Simulation summary

wurtzite BeO, Si_Be center, charge state +2, free-carrier scattering neglected, defect concentration 1 × 10²⁰ cm⁻³, T = 300 K, RTA by HSE06 (partly with r²SCAN force constants) + T-matrix and Boltzmann transport (remark: the same calculation in r2SCAN missed its lab check on dopants that give free carriers; the defect's scattering is probably a little low) → upper cutoff frequency for 50% of the cumulative phonon thermal conductivity 7.3 THz, phonon mean free path at 50% cumulative thermal conductivity 71 nm
θ-CuAl2 (112)[1-10] symmetric tilt grain boundary with Cl replacing Al, solute concentration per unit boundary area: 1.21 nm⁻² by RPBE (remark: not checked against measurements; may include another fault beside the boundary; a lower structure may exist) → E_seg (best site, relative to the matching site in bulk CuAl2, negative if bound) -0.83 eV
the gas-phase dissociative electron attachment e⁻ + MoO2Cl2(OH2) → MoO2Cl2⁻ + H2O by r²SCAN-D4//ωB97X-D3(BJ) (remark: not checked against measurements) → thermodynamic threshold (T = 0 K) -2.08 eV
polar orthorhombic (Pca21) HfO2 with Ti on 6.25% of the cation sites, clamped to the polar phase's (111) plane at -3% biaxial strain, in its own lowest orientation, one quasi-random Hf30Ti2O64 cell by r²SCAN+rVV10 (remark: not checked against measurements) → relative energy (polar Pca2_1 film = 0) -1.0 meV per formula unit
zincblende GaP, Ni_i center by HSE06 (remark: a lower state may be missing; this method missed its lab check on levels) → zero-phonon line (ZPL) for electron capture at q = +1 1.53 eV, reorganization energy for electron capture by the q = +1 defect 0.20 eV, ⟨ħω⟩ (e⁻ capture, initial q = +1) 28 meV, Huang–Rhys factor (lower bound) for electron capture in the +1 charge state 7.1, classical electron capture barrier for charge state +1 2.18 eV, emission peak energy for radiative electron capture in charge state +1 1.33 eV
gas-phase reaction SnMe3(OH) → SnMe3 + OH by a collision-limit estimate on PBE0-D3(BJ) (remark: not checked against measurements) → log10 of the upper limit to the high-pressure-limit rate constant (s⁻¹) at 200 °C -25.2, log10 of the upper limit to the high-pressure-limit rate constant (s⁻¹) at 300 °C -17.8, log10 of the upper limit to the high-pressure-limit rate constant (s⁻¹) at 400 °C -12.6
low-density non-crystalline InGaZnO4 (mass density 4.75 g/cm³), In atom (bonded to 6 O; 3.81 Å from the defect) at interstitial H (charge -1; as a hydroxyl; nearest metals Ga at 2.4 Å, Zn at 2.6 Å, In at 2.8 Å, Zn at 3.3 Å and Zn at 3.4 Å) by r2SCAN (remark: not checked against measurements; a learned potential made the glass; metals trap two of the electrons, and in HSE06 such forms are almost never as stable as charge +1; includes a lasting rearrangement of the glass; without the cell's charged background, about 0.2 eV higher per unit of positive charge; with the core hole its sign may differ) → initial-state In 1s core-level shift (CLS) from the mean In binding energy in the defect-free film -0.05 eV, initial-state In 1s core-level binding energy shift relative to the same atom in the defect-free structure -0.12 eV
interstitial Zn in a-C:H (36 at.% H), charge state 0, ground-state site in each structural model, averaged over models by r²SCAN+rVV10 on r²SCAN geometries (remark: not checked against measurements; the glass is a bond-switching model; the glass settled further in some cells) → incorporation energy with respect to bulk Zn 1.70 eV, solution energy relative to a free Zn atom 0.01 eV
fluorinated wurtzite ZnO(10-10), with 11.9 F per nm², surface Zn atom (bonded to 2 O and 2 F; 1.2 Å below the surface's top heavy atom; one of 4 alike) by PBEsol ΔSCF on r²SCAN+rVV10 geometries (remark: its lab check passed, but had no case like this; the surface is metastable, as it has a lower form) → Zn 2p3/2 relative binding energy (substrate line set to zero) 0.26 eV
ligand-exchange equilibrium [TiF(OH)3(H2O)2] + HF ⇌ [TiF2(OH)2(H2O)2] + H2O in water by DLPNO-CCSD(T)/CBS//B3LYP-D4 plus ωB97M-V/SMD solvation with no outer waters (remark: not checked against measurements, and ωB97M-V/SMD's mean absolute error on binding constants is 8.1 log units) → decimal logarithm of the equilibrium constant K at 25 °C 9.9
EtI adsorbed on bare Ru(0001), coverage 0.99 per nm², reacted: split into C2H5 (on Ru) and I (on Ru), 1 I-C bond opened by r²SCAN+rVV10 (remark: this method missed its lab check; other products may be lower) → reactive adsorption energy relative to the gas-phase molecule (negative = exothermic) -3.33 eV
α-Ti in P63/mmc, no. 194, V_Ti center, at the lowest point of the migration energy curve by RPBE (remark: the same calculation in PBEsol missed its lab check) → P_min, lowest principal value of the elastic dipole tensor Pij (P > 0 for expansion) -5.6 eV, intermediate eigenvalue of the elastic dipole tensor (positive for lattice expansion) -3.6 eV, maximum eigenvalue of the elastic dipole tensor Pij (positive = expansive) -3.6 eV
non-crystalline In–Ga–Zn oxide with [In]:[Ga]:[Zn] = 3:1:1, O atom (bonded to 2 In and 2 Zn; 3.38 Å from the defect) at an O vacancy holding one H (charge -1; as H on metal; the missing O was bonded to 2 In and 1 Zn; nearest metals Ga at 1.1 Å, Zn at 1.8 Å, Zn at 2.0 Å, In at 3.3 Å and Zn at 3.4 Å) by r2SCAN (remark: such values missed their lab check; a learned potential made the glass; it may ionize in a larger cell; metals trap two of the electrons, and in HSE06 such forms are almost never as stable as charge +1) → ¹⁷O QCC (C_Q) 2.58 MHz, asymmetry parameter η of the electric field gradient tensor 0.60
α-PbO2-type TiO2 with 1 Nd and 1 Ta both substituting for Ti per 8 formula units, fully optimized lattice, most stable atomic arrangement found by HSE06 on r²SCAN+rVV10 geometries (remark: the same calculation in r2SCAN+rVV10 missed its lab check; functionals give different forms of the rutile cell; the α-PbO2-type cell is partly reconstructed; these methods wrongly put other TiO2 phases below rutile; the α-PbO2-type cell's phonons weren't tested) → E_rel (rutile reference) -91.2 meV per formula unit
amorphous SiO2 with 4.1 Si-CH3 per nm², surface C atom (bonded to 3 H, and to F of the adsorbate; 2.6 Å below the adsorbate-free surface's top heavy atom) beside reacted F2 (split into F (on Si) and CH3F (with CH3 from the slab, with no bond to the surface)), coverage 0.69 per nm² by PBEsol ΔSCF on r²SCAN+rVV10 geometries (remark: its lab check passed, but had no case like this; one small patch, and a learned potential made the glass; other products may be lower) → C 1s core ionization energy (relative to the vacuum level of the surface with no adsorbate, calibrated using one experimental peak) 291.38 eV
NH2/NH-terminated amorphous Si3N4 (4.3 NH2/nm², 4.3 NH/nm²), reaction RuO4 → RuO4* (in which the surface's Si-N bond parts) at a full inhibitor layer of hexafluoroacetylacetone (enol) (bound by Hhfac + NH2* → C5HO2F6* + NH3; 1.7 per nm²), 1.16 nm² supercell, gas pressure 10 Pa by transition-state theory on HSE06-D3(BJ)//r²SCAN+rVV10 (remark: not checked against measurements; a structure isn't fully relaxed; from a constrained structure, not a true saddle; its edge-sharing tetrahedra may be unusually reactive; one patch of a glass that a learned potential made; the slab has a lower form; with estimated vibrations) → base-10 logarithm of the unimolecular rate constant from the adsorbed state in s⁻¹ at 250 °C -10.8
C6H6 adsorbed on the Si-terminated (10-11) surface of hexagonal MoSi2 by detailed balance with unit sticking on r²SCAN+rVV10//rev-vdW-DF2 (remark: the same calculation in rev-vdW-DF2 missed its lab check on binding energies) → desorption rate constant at 200 °C, log10(k/s⁻¹) 10.2, desorption rate constant at 300 °C, log10(k/s⁻¹) 10.9, desorption rate constant at 400 °C, log10(k/s⁻¹) 11.4
polar orthorhombic HfO2 (space group Pca2₁), (001) film, 0% biaxial strain, homogeneous switching via the tetragonal phase by r²SCAN+rVV10 (remark: not checked against measurements) → energy barrier to polarisation reversal, ΔEb 88.6 meV per formula unit, spontaneous polarization Ps (half the switched charge along c) 54.0 μC/cm²
cubic In2O3, Se_O center, charge state q = 0 by PBEsol (partly with r²SCAN force constants) + T-matrix and Boltzmann transport (remark: the same calculation in r2SCAN missed its lab check) → number density of defects degrading the 300 K lattice thermal conductivity by 10% 3.4e+19 per cm³, number density of defects degrading the 300 K lattice thermal conductivity by 50% 8e+20 per cm³
Si4O5N2 on Si(001), Si dangling bond (backed by three Si, a centre of the Pb family) with added S near the interface, 0.9 Å into the Si from interface 1 by HSE06 (remark: one site in one model; shallow levels aren't counted; a lower structure may be missing; the passivant also bonds to other atoms; a nearby site is lower; a lower state of another sort isn't counted; includes a wider rearrangement of the stack) → equilibrium trap charge state with EF at Ev of Si 1 e, equilibrium defect charge for the Fermi level at EC of Si -1 e
Ge(100)-(2×1):H,OH (one of each per dimer, OH at the same end of every dimer in a row), band of the O-H stretch of weakly hydrogen-bonded OH bonded to Ge (2 modes per cell) at the reacting site after the step O-H* + SiMe3(NMe2) → O-SiMe3* + HNMe2, 1.3 nm² surface cell by rev-vdW-DF2 (remark: not checked against measurements; the product may have lower forms) → per-cell infrared absorption intensity for light polarized normal to the surface 23 km/mol
Mo(PF2)2(PF3)2* → Mo(PF2)(PF3)2* + PF2* on Mo(110) by rev-vdW-DF2 (remark: this method puts whole depositions too far uphill) → reaction energy at infinite separation of the adsorbed species 0.21 eV
diamond cubic Si, (N_Si + Au_Si) complex, charge +1, spin 1/2, about C1 symmetry, nucleus: Si with 3 Si at 2.33 to 2.36 Å and 1 Au at 2.42 Å, with the most spin by r²SCAN on HSE06 geometries → spin density integrated over the atom's Voronoi cell 0.188 electrons
gaseous N2H2, name: diazene by r²SCAN-D4//ωB97X-D3(BJ) (remark: this method's mean absolute error is over its lab check's limit) → first vertical ionization energy 9.99 eV
MoBr4 on Si-terminated Mo3Si(110) by rev-vdW-DF2 (remark: this method missed its lab check) → surface binding energy of the adsorbate, Eb (negative if bound) -3.60 eV, ΔEf (vs. Mo(s), HBr(g), H2(g)) -4.42 eV
missing O atom near the interface of amorphous SiO2 with amorphous InGaZnO4, site with 1 Ga, 1 In and 1 Si neighbors in amorphous InGaZnO4, 0.8 Å away from interface 1 by HISS (remark: one site in one model; shallow levels aren't counted; a lower structure may be missing) → lowest-formation-energy charge state across the whole amorphous InGaZnO4 band gap 2 e
HfO2 on Si(001) with a nitrided SiO2 interfacial layer, O atom (bonded to 2 Si at 1.65 to 1.71 Å with an angle of 142°; 2.9 Å from the defect's centre; 1.2 Å into the amorphous SiO2 from the Si/SiO2 interface at the channel's upper face) at a Si dangling bond (backed by three Si) (charge 0; spin moment 1 μB; 1.1 Å into the Si from the Si/SiO2 interface at the channel's upper face) in a stack by HSE06 ΔSCF (remark: atoms' shifts narrowly missed their lab check; one small model of the interface; the mean of any spin-split line) → O 1s core-level shift relative to the same atom in the defect-free structure -0.06 eV
α-quartz GeO2 in P3121, B on Ge's site, charge -1 by r2SCAN → O Bader charge averaged over 4 atoms located 1.5 Å from the center of the defect -1.38 e, Ge Bader charge averaged over 4 atoms located 2.9 Å from the center of the defect 2.51 e, O Bader charge averaged over 2 atoms located 3.3 Å from the center of the defect -1.26 e, q_Bader(O) for one atom 3.4 Å from the defect center -1.26 e, q_Bader(O) for one atom 3.5 Å from the defect center -1.26 e, O Bader charge averaged over 2 atoms located 3.6 Å from the center of the defect -1.26 e
non-crystalline In–Ga–Zn oxide with [In]:[Ga]:[Zn] = 2:2:1, O atom (bonded to 1 In and 2 Ga at 1.85 to 2.11 Å), quenched structure 4, no defects by r2SCAN (remark: such values missed their lab check; a learned potential made the glass) → ¹⁷O QCC (C_Q) 3.29 MHz, asymmetry parameter η of the electric field gradient tensor 0.87
bare W(110), inhibitor layer of butanal (bound by butanal → C4H7O* + ½ H2), 1.48 nm² cell by r²SCAN+rVV10 (remark: this method missed its lab check on layers' densities and losses) → reaction energy per added molecule from 0 to 0.7 per nm² -2.31 eV, reaction energy per added molecule from 0.7 to 1.3 per nm² -2.36 eV, reaction energy per added molecule from 1.3 to 2 per nm² -2.42 eV, reaction energy per added molecule from 2 to 2.7 per nm² -2.13 eV, reaction energy per added molecule from 2.7 to 3.4 per nm² -1.64 eV, reaction energy per added molecule from 3.4 to 4 per nm² -1.79 eV
dissociation of adsorbed N2H4 into 2 adsorbed NH2 on Rh(111) with 7.9 preadsorbed NH per nm², supercell area of 1.01 nm² by harmonic transition-state theory on r²SCAN+rVV10//rev-vdW-DF2 (remark: the same calculation in rev-vdW-DF2 missed its lab check on clean surfaces' barriers; the barrier may be too high, as the path starts above the reactants' lowest state; the layer rearranges into a higher form than its reference, and a lower one may exist; any barrier to entering the layer is left out; the slab's lower magnetic state isn't used) → decadic logarithm of the reactive sticking coefficient at 300 °C in the absence of blocking by the layer -4.8
free pair of neutral lithium and cobalt atoms, Co → Li (at rest), vs. E_lab, classical scattering on the repulsive part of V(r), lowest state found by scalar-relativistic r²SCAN (remark: not checked against measurements) → Sn(E = 949 eV) 255 eV Å², Sn(E = 2848 eV) 389 eV Å², Sn(E = 9492 eV) 534 eV Å², Sn(E = 28475 eV) 615 eV Å²